Simulation summary

Ba<sub>4</sub>Hf<sub>2</sub>Zr<sub>2</sub>S<sub>11</sub>O in I4/mmm was studied in PBE (remark: doubtful: the cell and its end members may not have kept one structure), where its excess enthalpy over a mechanical mixture of P4/mmm Ba<sub>2</sub>HfZrO<sub>6</sub> and P4/mmm Ba<sub>2</sub>HfZrS<sub>6</sub> equals 9.237 meV per atom.